Computed values

[r²SCAN+rVV10] BaMg3GeBiF (space group P-3m1): net moment = 0.00 μB per atom
[r2SCAN] AcGe3 (space group I4/mmm): net moment = 0.00 μB per atom
[r2SCAN] Ce2Ta2C3 (space group R-3m): net moment = 0.00 μB per atom
[r2SCAN] NbPd2 (space group I4/mmm): net moment = 0.00 μB per atom
[r2SCAN] SmPt3Ge (space group P4mm) (remark: 4f moments left out): net moment = 0.00 μB per atom
[r²SCAN+rVV10] smithite (AgAsS2): net moment = 0.00 μB per atom
[r2SCAN] ordered Ba0.5Ca0.5Be2N2 (space group P4/nbm): net moment = 0.00 μB per atom
[HSE06+D3] AgZn2AlTe4 (space group I-4): net moment = 0.00 μB per atom
[r2SCAN] MgCdO2 (space group Pna21): net moment = 0.00 μB per atom
[r2SCAN] VW3Hg (space group P4/nmm): net moment = 0.34 μB per atom
[HSE06+D3] dicalcium silicide (space group P63/mmc): net moment = 0.00 μB per atom
[r2SCAN] TaGeSi (space group P4/nmm): net moment = 0.00 μB per atom
[r2SCAN] NaNb9C6S6 (space group P31m): net moment = 0.00 μB per atom
[r²SCAN+rVV10] K5Pa4Ir12Si12 (space group Cmmm): net moment = 0.00 μB per atom
[HSE06] KMgAl3N4 (space group P-1): net moment = 0.00 μB per atom
[r²SCANh] Sr3WN4 (space group Pmn21): net moment = 0.00 μB per atom